We ran r2SCAN meta-GGA on a (10-11) slab of hexagonal Ga3Ni4Mn3La2 (space group P6/mmm, hexagonal) and found that its surface formation energy is 1.4 J/m^2. When a (100) slab of orthorhombic FeF3 (space group Pmma, orthorhombic) is calculated with r2SCAN meta-GGA, the surface formation energy is 0.6 J/m^2. When a (110) slab of cubic BePd (space group P2_13, cubic) is calculated with r2SCAN meta-GGA, the surface formation energy is 1.8 J/m^2. We ran r2SCAN meta-GGA on a (010) slab of monoclinic MoZrO5 (space group C2/c, monoclinic) and found that its surface formation energy is 0.5 J/m^2.